MgO(100) on Sr3SiO5(101) by r²SCAN+rVV10 -> work of separation (WoS) 0.961 J m-2, minimum atom–atom distance between film and substrate 2.00 Å, interfacial dipole energy 0.218 eV